Computed values

Crystal, Case, Theory, Remark, Result
amorphous 1:2:1 indium-gallium-zinc oxide, "Ga atom (bonded to 4 O; 3.64 Å from the defect) at an O vacancy (charge +2; the missing O was bonded to 1 In and 2 Ga; nearest metals Ga at 2.1 Å, Ga at 2.3 Å, In at 3.2 Å, In at 3.4 Å and Ga at 3.5 Å)", r²SCAN, "such values missed their lab check; a learned potential made the glass; the structure isn't a minimum in HSE06; includes a lasting rearrangement of the glass; the sign means little, as η is near 1", C_Q (e²qQ/h) of ⁷¹Ga 16.2 MHz; ηQ 0.92
In-Ga-O in the amorphous phase (In:Ga at. ratio 1:5), "Ga atom (with a share of the trapped electrons; neighbours O at 1.91, 1.92, 1.99 and 2.01 Å; nearest metal Ga at 2.80 Å; 1.83 Å from the defect) at an O vacancy holding one H (charge -1; as H on metal; the missing O was bonded to 4 Ga; nearest metals Ga at 1.4 Å, Ga at 1.8 Å, Ga at 2.3 Å, Ga at 2.5 Å and Ga at 3.3 Å)", HSE06 on r²SCAN geometries, "such values missed their lab check; a learned potential made the glass; it may ionize in a larger cell; metals trap two of the electrons, and in HSE06 such forms are almost never as stable as charge +1", C_Q (e²qQ/h) of ⁷¹Ga 18.4 MHz; ηQ 0.48
Ga-Zn-O in the amorphous phase (Ga:Zn at. ratio 2:1), "Ga atom (bonded to 5 O; 3.54 Å from the defect) at interstitial H (charge -1; as H on metal; nearest metals Zn at 1.7 Å, Ga at 1.7 Å, Ga at 2.8 Å, Ga at 3.0 Å and Ga at 3.4 Å)", r²SCAN, such values missed their lab check; a learned potential made the glass; usually not the lowest form at this charge, C_Q (e²qQ/h) of ⁷¹Ga -20.0 MHz; ηQ 0.74
In-Ga-O in the amorphous phase (In:Ga at. ratio 3:1), "Ga atom (bonded to 4 O at 1.85 to 1.92 Å), pristine, quenched model 7", HSE06 on r²SCAN geometries, such values missed their lab check; a learned potential made the glass, C_Q (e²qQ/h) of ⁷¹Ga 14.9 MHz
a-Ga2O3, "Ga atom (bonded to 4 O at 1.83 to 1.92 Å) (the lower in coupling of 2 such), pristine, quenched model 6", HSE06 on r²SCAN geometries, "such values missed their lab check; a learned potential made the glass; the sign means little, as η is near 1", C_Q (e²qQ/h) of ⁷¹Ga -19.1 MHz
"InGaZnO4 (amorphous, quench rate = 3 K/ps)", "Ga atom (bonded to 6 O at 1.92 to 2.13 Å), pristine, quenched model 6", HSE06 on r²SCAN geometries, such values missed their lab check; a learned potential made the glass, C_Q (e²qQ/h) of ⁷¹Ga 13.9 MHz
Ga-Zn-O in the amorphous phase (Ga:Zn at. ratio 1:2), "Ga atom (bonded to 4 O; 3.84 Å from the defect) at an O vacancy with one H 2.8 Å away (charge -1; as H on metal; the missing O was bonded to 3 Ga; the metals nearest to the vacant site are Ga at 1.5 Å, Ga at 1.6 Å, Ga at 2.5 Å, Zn at 3.3 Å and Zn at 3.7 Å)", LAK on r²SCAN geometries, "such values missed their lab check; a learned potential made the glass; metals trap two of the electrons, and in HSE06 such forms are almost never as stable as charge +1", C_Q (e²qQ/h) of ⁷¹Ga 23.1 MHz
amorphous In-Ga oxide (In:Ga = 1:2), "Ga atom (bonded to 4 O at 1.78 to 1.91 Å), defect-free, quenched sample 8", r²SCAN, such values missed their lab check; a learned potential made the glass, C_Q (e²qQ/h) of ⁷¹Ga 17.9 MHz; ηQ 0.73
amorphous 1:4:1 indium-gallium-zinc oxide, "Ga atom (bonded to 4 O at 1.83 to 1.91 Å) (the highest in coupling of 3 such), pristine, quenched model 8", HSE06 on r²SCAN geometries, such values missed their lab check; a learned potential made the glass, C_Q (e²qQ/h) of ⁷¹Ga 12.3 MHz
amorphous In-Ga-Zn oxide (In:Ga:Zn = 1:3:6), "Ga atom (bonded to 4 O; 3.76 Å from the defect) at an O vacancy holding one H (charge -1; as H on metal; the missing O was bonded to 1 Ga and 3 Zn; nearest metals Zn at 1.5 Å, Ga at 1.7 Å, Zn at 2.0 Å, Zn at 2.3 Å and Ga at 3.5 Å)", r²SCAN, "such values missed their lab check; a learned potential made the glass; metals trap two of the electrons, and in HSE06 such forms are almost never as stable as charge +1", C_Q (e²qQ/h) of ⁷¹Ga 19.7 MHz; ηQ 0.42
Ga-Zn-O in the amorphous phase (Ga:Zn at. ratio 5:1), "Ga atom (bonded to 5 O at 1.87 to 2.18 Å), pristine, quenched model 5", r²SCAN, such values missed their lab check; a learned potential made the glass, C_Q (e²qQ/h) of ⁷¹Ga -20.2 MHz; ηQ 0.77
amorphous 2:3:1 indium-gallium-zinc oxide, "Ga atom (bonded to 5 O; 3.91 Å from the defect) (the lower in coupling of 2 such) at an O vacancy holding two H (charge +2; as one H on metal and a hydroxyl; the missing O was bonded to 1 In and 2 Ga; nearest metals Ga at 1.9 Å, In at 2.1 Å, Ga at 2.5 Å, In at 3.1 Å and Ga at 3.5 Å)", LAK on r²SCAN geometries, such values missed their lab check; a learned potential made the glass, C_Q (e²qQ/h) of ⁷¹Ga -13.9 MHz
amorphous In-Ga-Zn oxide (In:Ga:Zn = 2:1:3), "Ga atom (bonded to 3 O; to 4 O without the defect; 1.34 Å from the defect) at an O vacancy with one H 3.6 Å away (charge -1; as H on metal; the missing O was bonded to 1 In, 2 Ga and 1 Zn; the metals nearest to the vacant site are Ga at 1.3 Å, In at 1.7 Å, Zn at 2.7 Å, Ga at 3.1 Å and Zn at 3.3 Å)", HSE06 on r²SCAN geometries, "such values missed their lab check; a learned potential made the glass; metals trap two of the electrons, and in HSE06 such forms are almost never as stable as charge +1", C_Q (e²qQ/h) of ⁷¹Ga 17.8 MHz
amorphous In-Ga-Zn oxide (In:Ga:Zn = 3:2:1), "Ga atom (bonded to 4 O; 3.30 Å from the defect) at interstitial H (charge -1; as H on metal; nearest metals Ga at 1.7 Å, In at 2.1 Å, In at 2.1 Å, In at 2.9 Å and Ga at 3.2 Å)", r²SCAN, such values missed their lab check; a learned potential made the glass; usually not the lowest form at this charge, C_Q (e²qQ/h) of ⁷¹Ga 18.0 MHz; ηQ 0.24
In-Ga-O in the amorphous phase (In:Ga at. ratio 1:1), "Ga atom (bonded to 5 O; 3.75 Å from the defect) at an O vacancy with one H 4.3 Å away (charge -1; as H on metal; the missing O was bonded to 1 In and 2 Ga; the metals nearest to the vacant site are Ga at 1.6 Å, Ga at 1.7 Å, In at 1.8 Å, Ga at 2.7 Å and Ga at 4.2 Å)", HSE06 on r²SCAN geometries, "such values missed their lab check; a learned potential made the glass; metals trap two of the electrons, and in HSE06 such forms are almost never as stable as charge +1", C_Q (e²qQ/h) of ⁷¹Ga 13.5 MHz
amorphous 3:1:2 indium-gallium-zinc oxide, "Ga atom (bonded to 5 O; 3.23 Å from the defect) at an O vacancy with one H 3.6 Å away (charge -1; as H on metal; the missing O was bonded to 3 In and 1 Ga; the metals nearest to the vacant site are Zn at 1.5 Å, Ga at 1.6 Å, In at 2.5 Å, Zn at 2.8 Å and Zn at 3.5 Å)", HSE06 on r²SCAN geometries, "such values missed their lab check; a learned potential made the glass; it may ionize in a larger cell; metals trap two of the electrons, and in HSE06 such forms are almost never as stable as charge +1", C_Q (e²qQ/h) of ⁷¹Ga 26.5 MHz
Ga-Zn-O in the amorphous phase (Ga:Zn at. ratio 1:5), "Ga atom (bonded to 4 O; 2.64 Å from the defect) at interstitial H (charge +1; as a hydroxyl; nearest metals Zn at 2.4 Å, Ga at 2.5 Å, Zn at 2.6 Å, Ga at 2.6 Å and Zn at 2.8 Å)", HSE06 on r²SCAN geometries, "such values missed their lab check; a learned potential made the glass; the sign means little, as η is near 1", C_Q (e²qQ/h) of ⁷¹Ga -4.6 MHz
In-Ga-O in the amorphous phase (In:Ga at. ratio 2:1), "Ga atom (bonded to 5 O; 3.83 Å from the defect) (the lower in coupling of 2 such) at interstitial H (charge -1; as H on metal; nearest metals Ga at 1.8 Å, In at 1.9 Å, Ga at 2.5 Å, Ga at 2.9 Å and Ga at 3.1 Å)", LAK on r²SCAN geometries, such values missed their lab check; a learned potential made the glass; usually not the lowest form at this charge, C_Q (e²qQ/h) of ⁷¹Ga 12.6 MHz
amorphous 1:1:2 indium-gallium-zinc oxide, "Ga atom (bonded to 4 O; 3.00 Å from the defect) at interstitial H (charge -1; as H on metal; nearest metals Zn at 1.6 Å, In at 1.9 Å, Ga at 2.5 Å, Ga at 3.0 Å and Ga at 3.4 Å)", HSE06 on r²SCAN geometries, such values missed their lab check; a learned potential made the glass; usually not the lowest form at this charge; includes a lasting rearrangement of the glass, C_Q (e²qQ/h) of ⁷¹Ga 14.6 MHz
amorphous 4:2:3 indium-gallium-zinc oxide, "Ga atom (neighbours O at 1.91, 1.93, 1.98, 2.00 and 2.13 Å; H at 1.73 Å; nearest metal Ga at 2.72 Å; 1.73 Å from the defect) at an O vacancy with one H 2.8 Å away (charge -1; as H on metal; the missing O was bonded to 3 In; the metals nearest to the vacant site are In at 1.9 Å, In at 2.0 Å, In at 2.5 Å, In at 3.1 Å and In at 3.2 Å)", r²SCAN, "such values missed their lab check; a learned potential made the glass; metals trap two of the electrons, and in HSE06 such forms are almost never as stable as charge +1", C_Q (e²qQ/h) of ⁷¹Ga -15.3 MHz; ηQ 0.37